DFT results

- CoAg2Cu (No. 187): PBE (remark: doubtful) density of electronic states g(E) within roughly 0.2 eV on either side of the Fermi level 0.695 states/eV per atom